[PBEsol] shortite C₃Ca₂Na₂O₉, substitutional Cl on the O site (Cl_O) (site 3 of 4), 11.1% Cl substitution: net spin magnetic moment per cell = 1 μB, largest on-site spin moment = 0.207 μB
[HSE06] Pt4Cu5 (I4/mmm), (100) surface, 7.9 Å film (remark: doubtful: it includes the strain energy of another functional's geometry): surface energy γ = 1.78 J/m2
[PBEsol+D3(BJ)] AlInS₃ (Cmc2₁, No. 36): average volume per atom = 21.3 Å³/atom
[PBEsol] Al₇As₈Ga (Pmm2, No. 25): enthalpy of formation = -0.42 eV per atom
[PBEsol] AlCa₂Ge₄Pt₃ (P-4m2, No. 115), neutral Pt antisite on the Ge site (Pt_Ge) (site 3 of 3), supercell size: 30 atoms, reference: pure elements: ΔEf = 0.37 eV
[PBEsol] BaO₄W (C2/c, No. 15), substitutional Sb on the W site (Sb_W), on 1 of 4 sublattice sites (remark: doubtful: it relaxed to a cell whose proportions differ from the given one's by over 8%): substitution energy E_sub = 6.28 eV
[PBEsol] GeSn (P-6m2, No. 187), neutral Ge antisite on the Sn site (Ge_Sn) (site 1 of 3), 36-atom cell, Ge-rich growth conditions: ΔEf = 0.20 eV
[LDA] Bi₂O₄Sr (C2/m, No. 12), substitutional Ba on the Sr site (Ba_Sr), on 1 of 4 sublattice sites (remark: doubtful: it includes the strain energy of another functional's geometry): substitution energy E_sub = 0.25 eV
[HSE06] BaSb₂Zn₂ (I4/mmm, No. 139), substitutional S on the Sb site (S_Sb), on 1 of 10 sublattice sites (remark: doubtful: it includes the strain energy of another functional's geometry): substitution energy E_sub = -0.58 eV
[r2SCAN] AsCaK(1 0 0) surface (P4/nmm, No. 129), 7.6 Å thick layer: surface energy γ = 0.56 J/m2
[r2SCAN] CoPdRh₂Sc₄ (R-3m, No. 166), neutral B interstitial (Bᵢ), 32-atom host supercell: max. displacement of host atoms = 0.277 Å
[HSE06] CrMnSi₂Y (I-4m2, No. 119), substitutional Cu on the Mn site (Cu_Mn), on 1 of 5 sublattice sites: substitution energy E_sub = 0.21 eV
[r2SCAN+rVV10] MgO₄Zn₃ (Cmcm, No. 63): enthalpy of formation = -1.94 eV per atom
[LDA] NiTi₂ (Fd-3m, No. 227), substitutional vanadium on the Ti site (6-fold site), on 1 of 16 sublattice sites (remark: doubtful: it includes the strain energy of another functional's geometry): substitution energy E_sub = 0.17 eV
[r2SCAN] Au3Sn4 (C2/m), (100) surface, 11.3 Å film: density of states within about 0.2 eV of the Fermi energy = 0.369 states/eV per atom
[HSE06] AgCdInS₃(0 1 0) surface (Cm, No. 8), 6.1 Å thick layer: mean nearest-neighbour (NN) spacing = 2.445 Å, slab thickness d between the centres of the outermost atoms = 4.614 Å, shortest interatomic distance = 2.368 Å
[LDA] CrSCl (P3m1), sheet, 1 layer: cleavage energy Ecl = 0.15 J/m2
[r2SCAN-L] B20 NiSi (P213), Ge substituting for Si, 1 in 16 (remark: doubtful: it includes the strain energy of another functional's geometry): substitution energy E_sub = 0.57 eV
[LDA] AlB3N2P2 (Cm): computed energy gap = 1.52 eV
[HSE06] SSb₆Te₈, neutral Sb vacancy (V_Sb) (site 3 of 3) in a sheet, 30-atom host supercell: computed largest energy gap near the Fermi level = 1.147 eV, computed occupied-unoccupied gap = 0.000 eV
[HISS+SOC] Cu₂LaO₄Y (P-3m1, No. 164): average electron effective mass = 0.75 m_e
[r2SCAN+D3(BJ)] Ca₄ClIN₂ (R-3m, No. 166), substitutional As on the N site (As_N), on 1 of 8 sublattice sites: substitution energy E_sub = 0.66 eV
[SevenNet-0 (machine-learned potential)] Al₅Co₈InMn₂ (P2/m, No. 10): transverse wave speed cT in a polycrystalline solid = 2.863 km s⁻¹, Debye characteristic temperature from elastic data = 417.6 K
[r2SCAN+SOC] PtSnY(10-10) surface (P-62m, No. 189), 6.4 Å thick layer: work function = 3.34 eV
[PBEsol+DMFT] MnCoPtGa (F-43m), (110) surface, 6.3 Å film: largest long-lived d-shell local moment in the paramagnetic state = 3.919 μB, maximum instantaneous local moment of a d shell = 4.016 μB
[r2SCAN] As₃In₄P (Pmn2₁, No. 31), neutral As vacancy (V_As) (site 1 of 3), supercell size: 32 atoms, reference: pure elements (remark: doubtful): ΔEf = 2.68 eV
[r2SCAN] CoGeMo(0 0 1) surface (Pnma, No. 62), 3.5 Å thick layer: surface energy γ = 1.96 J/m2
[HSE06] NpAu2Si2 (I4/mmm), (100) surface, 4.2 Å film: computed energy gap = 0.00 eV
[r2SCAN] LiHAlPO5 (P-1), Si substituting for Al (site 1 of 2), 1 in 4: net spin magnetic moment per cell = 1 μB, largest on-site spin moment = 0.339 μB
[PBEsol] Co₂NiSi₅V(1 0 0) surface (Imm2, No. 44), 7.5 Å thick layer: work function = 4.80 eV
[HSE06] BaPd₂Sb₂Zr(10-10) surface (P-3m1, No. 164), 11.8 Å thick layer: computed energy gap = 0.00 eV
[HSE06] S₃ScY (Cmcm, No. 63): computed energy gap = 1.31 eV